Simulation summary

According to PBEsol+D3(BJ), Ga₆P₄SbAs [Cm] has a hole eff. mass (directional harmonic avg.) of 0.150 m₀.
According to GGA-PBE, rutile hafnium oxide [P4₂/mnm] ((001) in-plane biaxial strain of -1%) has a lowest Γ-point phonon frequency excluding acoustic modes (imaginary reported as negative) of 93.46 cm^-1 and a relative permittivity ε_r (electronic contribution, averaged over directions) of 4.658. In the lab, unstrained HfO2 (phase not stated) shows an electronic permittivity of 4 (from refractive index squared).